Calculated properties

Formula & Symmetry & Case & Theory & Remark & E$_{vac}$ − E$_{CBM}$ [eV] \\
\hline
orthorhombic Ba$_2$PbF$_6$(001) & Immm & 12.8 Å thick film & HISS & - & 0.42 \\
KAuCl2 & P6_3/mmc & (11-20)-oriented surface, thickness t = 9.9 Å & MS1 & - & 2.21 \\
tetragonal Pb$_4$SnSSe$_4$(100) & I4/m & 4.8 Å thick film & DFT-PBEsol & - & 4.18 \\
Sr2OPo & P4/nmm & (100) surface, 9.6 Å film & DFT-r2SCAN & - & 2.01 \\
monoclinic Ga$_2$Si$_2$O$_7$(110) & C2/m & 4.8 Å thick film & HISS & - & 3.75 \\
monoclinic ordered MoSe$_{0.5}$Te$_{1.5}$ & C2/m & free-standing 2D crystal, 1L & DFT-HSE06 & doubtful & 3.56 \\
tetragonal Ga$_3$Al$_2$N$_2$P$_3$(100) & I$\bar{4}$m2 & 7.2 Å thick film & DFT-r2SCAN & - & 4.15 \\
monoclinic lead metastannate(100) & C2/m & 6.3 Å thick film & DFT-PBEsol & - & 4.16 \\
rhombohedral ordered In$_{0.6}$Ga$_{0.4}$As$_{0.4}$Sb$_{0.6}$(11$\bar{2}$0) & R3m & 4.4 Å thick film & DFT-HSE06 & - & 3.51 \\
tetragonal CsIF(110) & I4/mmm & 9.3 Å thick film & mBEEF & - & 2.94 \\
ThCr2Si2-type BaRu2As2 & I4/mmm & (101) surface, 3.9 Å film & DFT-r2SCAN & - & 4.13 \\
Ga4N3As & Cm & (010) surface, 6.7 Å film & DFT-r2SCAN & - & 4.07 \\
HgGaTeI & - & free-standing 2D crystal & r²SCAN+D4 & doubtful & 3.71 \\
rhombohedral MnPt$_3$O$_8$ & R$\bar{3}$m & free-standing 2D crystal, 1L & GAM & not the ground state & 5.86 \\
monoclinic Al$_6$PAs$_5$(100) & C2 & 17.9 Å thick film & r²SCAN+D3(BJ) & - & 4.35 \\
monoclinic InHBr(110) & C2/m & 12.7 Å thick film & optB88-vdW & doubtful: the cells may differ in a second way, such as a distortion that only some of them made, so their differences needn't come from the stated change & 3.33 \\